DFT results

B$_{3}$CoNb(131) surface (Cmcm) by r2SCAN meta-GGA (remark: on (131), C next to Nb, H to B, Co and Nb) -> DFT-r2SCAN energy of side-by-side CH$_{4}$ dissociation products 0.41 eV
Ag$_{2}$CdSSnTe$_{3}$(010) surface (Cm) by r2SCAN meta-GGA (remark: on (010), C next to Cd, H to S) -> DFT-r2SCAN energy of side-by-side CH$_{4}$ dissociation products 1.65 eV